First-principles data

- Au₄Ti₃Zr [#99]: r²SCAN+rVV10 (remark: doubtful: it includes the strain energy of another functional's geometry) formation energy -0.50 eV per atom
- HZnOF [Pnma], +4.5% shear strain between [100] and [010]: r²SCAN min. optical phonon freq. at Γ (imag. as negative) 69.35 cm^-1